Computed values

At the r2SCAN ΔSCF on r2SCAN+rVV10 geometries level, a surface Zn atom (bonded to 4 O; 1.2 Å below the adsorbate-free surface's top heavy atom; one of 3 alike) beside reacted SiHCl3 (split into Cl2HSi (on O) and Cl (on Zn)) on hydroxylated wurtzite ZnO(0001) surface with 5.6 OH per nm² in bridge sites (coverage 0.92 per nm²) (remark: its lab check passed, but had no case like this; the slab has an unscreened polarization field; the slab's own field lowers the top's lines by roughly 0.2 eV against the substrate's; its calibration, in a metal, may not carry over; other products may be lower) shows a Zn 2p3/2 BE (vs. E_vac of the adsorbate-free surface, one-point calibration to experiment) of 1024.62 eV.